According to rev-vdW-DF2, Al(CH3)3F on Mo(321) (remark: a bond is so stretched that an adsorbate may be little more than its pieces) has an Al–F bond length in the adsorbate of 1.82 Å.

At the rev-vdW-DF2 level, Al(CH3)3F on Ru(0001) (remark: a bond is so stretched that an adsorbate may be little more than its pieces; a pose with a barely broken bond is lower; some starts fell apart, so it may be short-lived) shows an Al–F bond length in the adsorbate of 1.76 Å.